Simulation summary

transition-state theory on r²SCAN+rVV10 gives the reaction O-H* + Hf(NMe2)4 → O-Hf(NMe2)3* + HNMe2 (Hf(NMe2)4 = tetrakis(dimethylamido)hafnium) at a full inhibitor layer of (dimethylamino)dimethyl(3,3,3-trifluoropropyl)silane (bound by SiMe2(C2H4CF3)(NMe2) + H* → SiC5H10F3* + C2H7N; 1.7 per nm²) on a-HfO₂ slab with 6.7 surface OH per nm² (1.19 nm² cell, gas at 10 Pa) (remark: not checked against measurements; a surface atom is drawn up, over an unknown barrier; from a constrained structure, not a true saddle; one patch of a glass that a learned potential made; the top may be a constrained point on the way into the layer; with estimated vibrations) a log10 of the site-normalised net rate (s⁻¹) at 150 °C, parallel reactions not considered of -9.9, a log10 of the site-normalised net rate (s⁻¹) at 250 °C, parallel reactions not considered of -9.2 and a log10 of the site-normalised net rate (s⁻¹) at 350 °C, parallel reactions not considered of -8.6. transition-state theory on r²SCAN+rVV10 gives the reaction C4H11OSi* → CH3* + C3H8OSi* at a full inhibitor layer of methoxytrimethylsilane (bound by SiMe3(OMe) → SiC4H11O* + ½ H2; 2.7 per nm²) on W(110) (clean surface) (1.48 nm² cell) (remark: this method missed its lab check on layers' densities and losses; other bonds change too; some of the layer's molecules broke further as it was packed; the products may lie far above their lowest places; with estimated vibrations) a log10 of the site-normalised net rate (s⁻¹) at 150 °C, parallel reactions not considered of 0.7, a log10 of the site-normalised net rate (s⁻¹) at 250 °C, parallel reactions not considered of 3.0, a log10 of the site-normalised net rate (s⁻¹) at 350 °C, parallel reactions not considered of 4.7 and a log10 of the site-normalised net rate (s⁻¹) at 450 °C, parallel reactions not considered of 5.8.